Calculated properties

Rh (R-3m), (0001) surface, 6.5 Å film by rev-vdW-DF2 => WF 5.42 eV; vs measured: Rh (phase not stated): work function = 4.8 eV (polycrystal, from Richardson plot, thermionic emission)
ZrNb$_2$C$_2$, film, in (100) orientation,, thickness t ≈ 10 Å (ordered-cell indices), Ge substitution at the outermost C sites by r2SCAN => WF 4.58 eV
RuCoNi$_2$(11-20) (#166), 6.3 Å thick film by HSE06 (remark: doubtful) => WF 4.22 eV
V3Mo (Cmcm), (110) surface, 9.8 Å film by PBEsol => WF 4.14 eV